Calculated properties

crystal	space group	case	method	ΔE_sub [eV]
orthorhombic iron disilicide	-	substitutional Hf on the Fe site (HfFe) (site 2 of 2), substitution level 1/16	r2SCAN meta-GGA	3.13
strontium tetraborate	Pmn21	substitutional H on the O site (HO) (site 3 of 4), substitution level 1/28	SevenNet-0 (machine-learned potential)	5.13